Computed values

DFT (r2SCAN) predicts that Li2Mn2GaTe5 (130) [P1] has a surface energy γ of 0.33 J/m².
r2SCAN+rVV10 gives the (210) surface of BeBrF [Pbcm] a surface energy γ of 0.10 J/m².
DFT (r2SCAN) gives BaCuTeF (110) [P4/nmm] a surface energy γ of 0.47 J/m².
DFT (r2SCAN) predicts that NaBaAlWO6 (100) [P4/nmm] has a surface energy γ of 0.99 J/m².